DFT results

rhombohedral Zr6CSb (R-3) by PBEsol => average DOS within approximately ±0.2 eV of the Fermi level 0.776 states/eV per atom, shear modulus (VRH average) 51.08 GPa, VRH Young's modulus 132.9 GPa, C11 178.7 GPa, C12 65.86 GPa, C13 79.12 GPa
orthorhombic Hf3Nb3Pt2 (Pmm2), same cell size and shape as Ta3Nb3Pt2 by PBEsol => average DOS within approximately ±0.2 eV of the Fermi level 0.622 states/eV per atom, shear modulus (VRH average) 103.7 GPa, VRH Young's modulus 272.0 GPa, VRH Poisson's ratio 0.311, polycrystalline longitudinal sound velocity 5.059 km s⁻¹, transverse elastic wave velocity in the polycrystal 2.649 km s⁻¹
Zr3Fe2Cu (Cmmm) by r2SCAN => average DOS within approximately ±0.2 eV of the Fermi level 0.585 states/eV per atom
tetragonal Hf5N4 (I4/m), biaxially strained by -3.6% in the (110) plane by LDA (VWN) (remark: doubtful: the k-mesh, or the interpolation on it, may be too coarse) => average DOS within approximately ±0.2 eV of the Fermi level 0.423 states/eV per atom
rhombohedral Cu5Ge (R32) by r2SCAN => average DOS within approximately ±0.2 eV of the Fermi level 0.273 states/eV per atom
trigonal CdSnS (P3m1), (0001) biaxial strain, ε∥ = +2.4%, ε⊥ = 0 by r2SCAN => average DOS within approximately ±0.2 eV of the Fermi level 0.302 states/eV per atom, ⟨vF⟩ 6.622 10⁵ m/s, E(ε) − E(0) 5.558 meV atom⁻¹, ⟨σ∥⟩ (tension positive) 1.700 GPa
rhombohedral SnHgS2 (R-3m), at a pressure of 1.5 GPa by r2SCAN => average DOS within approximately ±0.2 eV of the Fermi level 0.333 states/eV per atom, ⟨vF⟩ 5.543 10⁵ m/s
tetragonal SrMg4Ge3 (P4/mmm) by rev-vdW-DF2 => average DOS within approximately ±0.2 eV of the Fermi level 0.188 states/eV per atom
orthorhombic TaPt (Pmma) by r2SCAN => average DOS within approximately ±0.2 eV of the Fermi level 0.769 states/eV per atom, ⟨vF⟩ 4.081 10⁵ m/s, shear modulus (VRH average) 106.3 GPa, VRH Young's modulus 281.1 GPa, VRH Poisson's ratio 0.323, polycrystalline longitudinal sound velocity 4.586 km s⁻¹
D0a MoNi3 by LDA => average DOS within approximately ±0.2 eV of the Fermi level 0.784 states/eV per atom
tetragonal tantalum digermanide (TaGe2) (I4/mmm) by PBEsol => average DOS within approximately ±0.2 eV of the Fermi level 0.273 states/eV per atom, ⟨vF⟩ 7.879 10⁵ m/s, shear modulus (VRH average) 132.8 GPa, VRH Young's modulus 313.6 GPa, E − E(P6222) 43.74 meV atom⁻¹, VRH Poisson's ratio 0.181
monoclinic Ti3V2N4 (C2/m), at a pressure of 8 GPa by HISS => average DOS within approximately ±0.2 eV of the Fermi level 0.145 states/eV per atom
PtNb2Se6 (C2/m) by GFN1-xTB (tight binding) => average DOS within approximately ±0.2 eV of the Fermi level 0.425 states/eV per atom
monoclinic MgCd2Hg2Te5 (C2/m), at a pressure of 4 GPa by r2SCAN => average DOS within approximately ±0.2 eV of the Fermi level 0.391 states/eV per atom
trigonal Cd6Ni2Pt (P-3m1) by PBEsol => average DOS within approximately ±0.2 eV of the Fermi level 0.472 states/eV per atom
YTe (P63/mmc) by r2SCAN (remark: doubtful) => average DOS within approximately ±0.2 eV of the Fermi level 0.433 states/eV per atom
orthorhombic TiSiGe (Amm2) by LDA => average DOS within approximately ±0.2 eV of the Fermi level 0.284 states/eV per atom
cubic NbPd7 (Fm-3m), at a pressure of 3 GPa by HSE06 => average DOS within approximately ±0.2 eV of the Fermi level 0.367 states/eV per atom
trigonal Ti2Ni4ZnAl (P-3m1) by PBEsol => average DOS within approximately ±0.2 eV of the Fermi level 0.800 states/eV per atom, shear modulus (VRH average) 54.33 GPa, VRH Young's modulus 147.3 GPa, C11 263.8 GPa, C12 132.0 GPa, C13 117.3 GPa
cubic HfRu3C (Pm-3m), (110) biaxial strain, ε∥ = +1.6%, ε⊥ = 0 by BLYP => average DOS within approximately ±0.2 eV of the Fermi level 0.322 states/eV per atom
monoclinic Ti2RhAl5 (C2/m) by r2SCAN => average DOS within approximately ±0.2 eV of the Fermi level 0.522 states/eV per atom, shear modulus (VRH average) 64.34 GPa, VRH Young's modulus 165.8 GPa, VRH Poisson's ratio 0.288, polycrystalline longitudinal sound velocity 6.927 km s⁻¹, transverse elastic wave velocity in the polycrystal 3.779 km s⁻¹
orthorhombic Ba4Ni (Fdd2), biaxially strained by -1% in the (001) plane by WC => average DOS within approximately ±0.2 eV of the Fermi level 0.813 states/eV per atom
Cd2HgS3 (I4/mmm) by r²SCAN+rVV10 => average DOS within approximately ±0.2 eV of the Fermi level 0.164 states/eV per atom
tetragonal UNiP2 (P4/nmm) by r2SCAN => average DOS within approximately ±0.2 eV of the Fermi level 0.638 states/eV per atom, spin polarization near the Fermi level 63.47 %, largest atomic spin magnetic moment 1.703 Bohr magnetons
tetragonal Ir3Pt5 (P4/mmm) by HSE06 (remark: doubtful) => average DOS within approximately ±0.2 eV of the Fermi level 0.920 states/eV per atom
cubic CrIr3 (Pm-3m), uniaxial strain ε = +1.5% along [111] by HSE06 (remark: doubtful) => average DOS within approximately ±0.2 eV of the Fermi level 0.510 states/eV per atom, spin polarization near the Fermi level 37.79 %, largest atomic spin magnetic moment 3.018 Bohr magnetons
tetragonal Mn6SiGeC2 (I-42m), biaxially strained by +3% in the (001) plane by r2SCAN => average DOS within approximately ±0.2 eV of the Fermi level 0.460 states/eV per atom, spin polarization near the Fermi level -6.08 %, largest atomic spin magnetic moment 3.199 Bohr magnetons, E(ε) − E(0) 24.25 meV atom⁻¹, ⟨σ∥⟩ (tension positive) 10.18 GPa
tetragonal RhNi2Cu2Al5 (P4mm), biaxially strained by +0.5% in the (001) plane by OFR2 => average DOS within approximately ±0.2 eV of the Fermi level 0.357 states/eV per atom
MgTi3Ru4 (R-3m), +2% biaxial strain in the (0001) plane, other dimensions held by r²SCAN+SOC => average DOS within approximately ±0.2 eV of the Fermi level 0.663 states/eV per atom, E(ε) − E(0) 15.54 meV atom⁻¹, ⟨σ∥⟩ (tension positive) 8.207 GPa
FeIr4In3 (P4/mmm) by HSE06 => average DOS within approximately ±0.2 eV of the Fermi level 0.257 states/eV per atom, spin polarization near the Fermi level -17.32 %, largest atomic spin magnetic moment 3.759 Bohr magnetons
trigonal Zr2TiCN2 (P3m1) by BLYP => average DOS within approximately ±0.2 eV of the Fermi level 0.338 states/eV per atom
orthorhombic Mo2IrPt5 (Amm2), biaxially strained by +2% in the (001) plane by PBEsol => average DOS within approximately ±0.2 eV of the Fermi level 0.806 states/eV per atom, E(ε) − E(0) 17.74 meV atom⁻¹, ⟨σ∥⟩ (tension positive) 9.425 GPa